Pnma Rh2Si(010) with one adsorbed O atom per cell, simulation cell covering 80 Å² of surface by r2SCAN + Boltzmann transport (remark: this method missed its lab check on pure metals; a wider cell would probably scatter more) => complement of the specularity parameter, 1 - p (0 for specular scattering) 0.677, surface-scattering contribution to the resistivity–thickness product per surface, thick-film limit, averaged over current directions 15.92 μΩ cm nm, resistivity increase due to surface scattering times film thickness, per surface, for thick films carrying current along [100] 21.64 μΩ cm nm, resistivity increase due to surface scattering times film thickness, per surface, for thick films carrying current along [001] 10.19 μΩ cm nm, non-specular (diffuse) scattering cross section per defect 18.9 Å², defect-induced increase in the resistivity-thickness product, scaled to a defect density of 1 nm⁻² 4.45 μΩ cm nm